DFT results

r2SCAN+U run on Rb5Co2O7 (rubidium cobalt oxide) (Cmce, no. 64) finished: density = 3.86 g/cm³, energy above competing phases = 76 meV/atom
DFT-PBE run on Na3CuF6 (sodium copper fluoride) (P21/c, no. 14) finished: density = 3.19 g/cm³, energy above competing phases = -29 meV/atom, cohesive energy = 3.63 eV/atom
DFT-r2SCAN run on Mn-Cu-Al compound MnCuAl2 (P4/mmm, no. 123) finished: density = 5.37 g/cm³, energy above competing phases = -2 meV/atom, cohesive energy = 3.86 eV/atom, states at Fermi level = 0.30 per eV per atom
DFT-r2SCAN run on Sr-Ca-Al compound SrCaAl (Pnma, no. 62) finished: density = 2.45 g/cm³, energy above competing phases = 48 meV/atom, cohesive energy = 2.64 eV/atom, states at Fermi level = 0.73 per eV per atom
DFT-r2SCAN run on BMoP (P63/mmc, no. 194) finished: density = 6.75 g/cm³, energy above competing phases = 1153 meV/atom, cohesive energy = 4.49 eV/atom, states at Fermi level = 0.67 per eV per atom
DFT-r2SCAN run on RbLiCu2S3 (rubidium lithium copper sulfide) (Ama2, no. 40) finished: density = 3.75 g/cm³, cohesive energy = 3.50 eV/atom, states at Fermi level = 0.518 per eV per atom
r2SCAN+rVV10 run on NaAuSb (P63mc) finished: density = 8.51 g/cm³, energy above competing phases = 58 meV/atom, cohesive energy = 2.92 eV/atom, states at Fermi level = 0.45 per eV per atom
r2SCAN+rVV10 run on BrClRb2 (R-3m, no. 166) finished: density = 3.17 g/cm³, energy above competing phases = 7 meV/atom, cohesive energy = 3.24 eV/atom
DFT-r2SCAN run on Ta2Mn3Ni (P4/mmm) finished: density = 11.00 g/cm³, energy above competing phases = 83 meV/atom, cohesive energy = 5.14 eV/atom, states at Fermi level = 0.33 per eV per atom
DFT-r2SCAN run on Ac2O2Se (P-3m1, no. 164) finished: density = 8.10 g/cm³, cohesive energy = 6.41 eV/atom
r2SCAN+U run on KNiCl3 (potassium nickel chloride) (Imma, no. 74) finished: density = 3.03 g/cm³, energy above competing phases = 40 meV/atom
DFT-PBE run on BLi2O (P-3m1, no. 164) finished: density = 2.27 g/cm³, energy above competing phases = 309 meV/atom, cohesive energy = 4.27 eV/atom
HSEsol run on Y4Ge2BrCl3 (Pmm2) finished: density = 4.20 g/cm³, energy above competing phases = 41 meV/atom
r2SCAN+rVV10 run on HfF3 (hafnium fluoride) (Pm-3m, no. 221) finished: density = 5.44 g/cm³, cohesive energy = 5.77 eV/atom, states at Fermi level = 0.433 per eV per atom
r2SCAN+U run on Bi2FeAlO6 (bismuth iron aluminum oxide) (R3, no. 146) finished: density = 8.34 g/cm³, energy above competing phases = 45 meV/atom
r2SCAN+U run on NaFeMo2O8 (sodium iron molybdenum oxide) (C2/m, no. 12) finished: density = 3.80 g/cm³, energy above competing phases = 3 meV/atom
DFT-r2SCAN run on La2HgO4 (lanthanum mercury oxide) (C2/m, no. 12) finished: density = 7.27 g/cm³, energy above competing phases = -76 meV/atom, cohesive energy = 5.63 eV/atom
DFT-r2SCAN run on PN2H (P212121) finished: density = 2.57 g/cm³, cohesive energy = 4.30 eV/atom
DFT-r2SCAN run on Ba2Cu3O6 (barium copper oxide) (Pmmm, no. 47) finished: density = 5.31 g/cm³, energy above competing phases = 32 meV/atom, cohesive energy = 4.56 eV/atom, states at Fermi level = 0.37 per eV per atom
r2SCAN+U run on Mn2FeF6 (manganese iron fluoride) (P42/mnm, no. 136) finished: density = 4.01 g/cm³, energy above competing phases = 2 meV/atom
DFT-r2SCAN run on Pr2CuScO6 (P21/c) finished: density = 6.54 g/cm³, energy above competing phases = 48 meV/atom
DFT-r2SCAN run on TlSr2GdTe4 (thallium strontium gadolinium telluride) (I4/mmm, no. 139) finished: density = 6.00 g/cm³, energy above competing phases = 55 meV/atom, cohesive energy = 3.93 eV/atom
DFT-r2SCAN run on Cs3SbS4 (R3c) finished: density = 3.59 g/cm³, energy above competing phases = 30 meV/atom, cohesive energy = 3.14 eV/atom
r2SCAN+rVV10 run on MgMn2Te3 (magnesium manganese telluride) (P63/mcm, no. 193) finished: density = 5.77 g/cm³, energy above competing phases = 20 meV/atom, cohesive energy = 3.40 eV/atom